r²SCAN gives rhombohedral Sr-Ca-Au-Zn compound SrCaAu4Zn2 (#166) a real relative permittivity (n² − k²) at 633 nm of -12 and an optical dielectric constant (imaginary part, 633 nm) of 9.2.